compound & method & remark & ΔE of reaction with adsorbates at infinite separation [eV] \\
\hline
surface step BHOC(CH₃)(CHC(CH₃)(O))* → BOC(CH₃)(CHC(CH₃)(O))* + H* on the Ru(0001) surface & r2SCAN+rVV10//rev-vdW-DF2 & not checked against measurements & 0.05 \\
loss of one H atom from adsorbed CH₃CHCH to the Mo(321) surface, leaving CH₃CCH* and H* & rev-vdW-DF2 & not checked against measurements & -1.02 \\